RPBE ΔSCF on r2SCAN+rVV10 geometries gives a C atom (bonded to 3 H and C; one of 2 alike) of intact adsorbed Ru(EtCp)2 on bare Cu(100) (coverage 0.99 per nm²) (remark: its lab check passed, but had no case like this; partly dissociated, with a bond stretched by over 18%) a binding energy of the C 1s photoemission line (zero at the Fermi level, calibrated using one measured line) of 285.19 eV.
HSE06 hybrid DFT predicts that a Pt dopant on an Al site in wurtzite aluminum nitride (net spin 1 μB at charge +2 and 2 μB at charge +1) (remark: such energies were too low in their lab check) has a vertical emission energy for recombination of a conduction band electron with the defect in charge state +2 of 4.25 eV, a vertical excitation energy from the defect level to the CBM, initial charge state +1 of 5.54 eV, a vertical transition energy for radiative hole capture, initial charge state +1 of 0.06 eV and a vertical valence-band-to-defect transition energy, initial charge +2 of 1.35 eV.
r2SCAN on HSE06 geometries gives a Zr dopant on a Hf site adjacent to a Zr dopant on a Hf site in baddeleyite-type hafnium oxide (charge -1, spin 1/2, about C1 symmetry, nucleus: Zr with 7 O at 2.09 to 2.30 Å, part of the defect and with the most spin) a net unpaired spin inside the atomic Voronoi polyhedron of 0.295 electrons.
RPBE//rev-vdW-DF2 predicts that the reaction Si(CH3)2(N(C(CH3)(NCH(CH3)2))(CH(CH3)2))* → Si(CH3)(N(C(CH3)(NCH(CH3)2))(CH(CH3)2))* + CH3* on Co(0001) (remark: not checked against measurements) has an energy of reaction with all species adsorbed separately of -0.20 eV.
B3LYP-D4/C-PCM predicts that the first intermediate in the aqueous cleavage of the Ge-O bond of Ge(OH)3-OSiH3 (a cluster model of SiGe's oxide) by H3PO4 (1 further explicit water, etchant at 1 mol/L, associative path; at this point: adduct) has a Ge(central)–O(leaving) bond length of 1.830 Å.
HSE06-D3(BJ)//r2SCAN+rVV10 gives the etch step (*Ge)GeH2(OH) + HF(g) + H2O(g) → *GeH + GeH2F(OH)(g) + H2O(g) (HF breaking the last Ge-Ge back bond, with H2O as the proton's relay) on hydrogen-terminated germanium (111) with one Ge-H bond per top-layer atom (1.25 nm² cell) (remark: r2SCAN+rVV10 missed its lab check on barriers) an E_act (adsorbed reactants → TS) of 1.70 eV, a saddle-point energy relative to the separated-reactant asymptote of 0.70 eV, a transition-state energy relative to the adsorbed products of 1.15 eV and an effective barrier (largest energy rise from an earlier to a later state along the pathway, including desorption) of 1.70 eV.
r2SCAN with HSE06 band edges gives a Cu dopant on a Zr site in HZO (Cmmm) (in the growth that favours it most, with chemical potentials relative to the elements of -0.47 eV for Cu and -9.04 eV for Zr) (remark: the host itself is unstable; the chemical potentials are unsure; not checked against measurements) an E_form at the VBM (q = -3) of 9.76 eV and a formation energy ΔEf with the Fermi level at the center of the bandgap of 0.76 eV.
DFT (PBEsol) predicts that the band of the bend of OH bonded to Si (mixed with the Si-O stretch of OH bonded to Si; motion of the slab's own bonds; the higher in wavenumber of 2 such; one mode per cell) at the reacting site before the step O-MoCl4* + BEt3 → O-MoEtCl3* + BEt2Cl (earlier: MoCl5 binds at O-H and loses Cl as HCl) on α-cristobalite SiO2(101) with a single-silanol density of 4.9 nm⁻² (1.6 nm² cell) (remark: not checked against measurements) has a surface-normal component of the infrared intensity per cell of 16 km/mol.
LAK on r2SCAN geometries predicts that an O atom (bonded to 2 In, 1 Ga and 1 Zn; 3.62 Å from the defect) at an O vacancy (charge +2; the missing O was bonded to 3 In and 1 Ga; nearest metals In at 2.0 Å, In at 2.2 Å, Ga at 2.4 Å, In at 2.8 Å and Zn at 3.6 Å) in low-density non-crystalline InGaZnO4 (mass density 4.75 g/cm³) (remark: such values missed their lab check; a learned potential made the glass; includes a lasting rearrangement of the glass) has a C_Q(¹⁷O) of 2.86 MHz.
r2SCAN meta-GGA gives Hf diffusion along the coincidence interface of Cu(111) with bcc Ta(110) (matched at 14:10 surface cells, rotated by 10.2°, Ta strained by 3.1% and -2.7%) (remark: this method missed its lab check; an idealized interface) a Hf–V pair migration energy along [-101] (Cu sites) of 1.72 eV and a Hf–V pair migration energy along [1-21] (Cu sites) of 1.72 eV.
HSE06 on r2SCAN+rVV10 geometries predicts that beryllium and titanium co-doped AlN, hexagonal BN-like polymorph with planarity enforced, 25% and 25% of cation sites respectively (stress-free, one quasi-random Al24Be12Ti12N48 cell) (remark: not checked against measurements) has an energy difference from the wurtzite phase, E − E_wurtzite of 106.1 meV per formula unit.
RPBE on r2SCAN geometries predicts that a Ta dopant on a Hf site in hafnium diboride (P6/mmm) (rich limits set by the pure elements or spontaneous vacancies, ignoring other compounds) (remark: not checked against measurements; may not be converged with the cell's size) has a dissolution energy of Ta from bulk Ta (Hf-rich) of 0.89 eV and a dissolution energy of Ta from bulk Ta (B-rich) of -2.04 eV.